At the optB88-vdW level, yttrium substituting for hafnium (YHf) (site 1 of 2) in D024 HfPt3 (substitution level 1/8) shows a N(E) within ~0.4 eV of EF of 0.338 states/eV per atom.